Calculated properties

r2SCAN meta-GGA predicts that a neutral vacancy on the Mn sublattice (V(Mn)) in MnFe2NiAl4 (R-3m) has a change in net spin moment caused by a single vacancy of 3.04 μ_B.

r²SCAN+rVV10 gives a neutral vacancy on the Ag sublattice (V(Ag)) in Hf4AgHg (P4/mmm) a change in net spin moment caused by a single vacancy of 0.00 μ_B.

r2SCAN meta-GGA predicts that a neutral vacancy on the N sublattice (V(N)) in Li14Zn12N13 (R3) has a change in net spin moment caused by a single vacancy of 0.00 μ_B.

r²SCAN+rVV10 predicts that a neutral vacancy on the Se sublattice (V(Se)) in W2MoSe6 (P6_3/mcm) has a change in net spin moment caused by a single vacancy of 0.00 μ_B.

r²SCAN+rVV10 gives a neutral vacancy on the Zn sublattice (V(Zn)) in chalcopyrite-type zinc silicon phosphide a change in net spin moment caused by a single vacancy of 1.68 μ_B.

r2SCAN meta-GGA gives a neutral vacancy on the Pt sublattice (V(Pt)) in Co7Pt3 (C2/m) a change in net spin moment caused by a single vacancy of -0.36 μ_B.

r2SCAN meta-GGA predicts that a neutral vacancy on the Ga sublattice (V(Ga)) in Hf6IrGa2 (Cmcm) has a change in net spin moment caused by a single vacancy of 0.00 μ_B.

r²SCAN+U predicts that a neutral O vacancy in FeAsO4 (P3121) has a change in net spin moment caused by a single vacancy of 0.00 μ_B.